Computed values

According to r2SCAN+SOC, Sb2TeSe2 (R3m, No. 160) (remark: The undoped crystal's own electrons and holes change the coefficient by 10 μV/K or more up to 10¹⁹ per cm³ at 600 K and up to 10²⁰ at 900 K, and the second set's often at heavier doping and lower temperature too. Those values hang on the gap, and on giving electrons and holes the same relaxation time. r2SCAN usually makes a gap too narrow. HSE06 gives these bands a gap of 0.32 eV) has an undoped Seebeck coefficient at room temperature in the density-of-states scattering model of -61 μV/K, an undoped Seebeck coefficient at 600 K in the density-of-states scattering model of -120 μV/K and an undoped Seebeck coefficient at 900 K in the density-of-states scattering model of -106 μV/K. According to HSE06+SOC, ruthenium(III) bromide (Pmmn, No. 59) has an undoped Seebeck coefficient at 600 K in the density-of-states scattering model of -884 μV/K and an undoped Seebeck coefficient at 900 K in the density-of-states scattering model of -608 μV/K.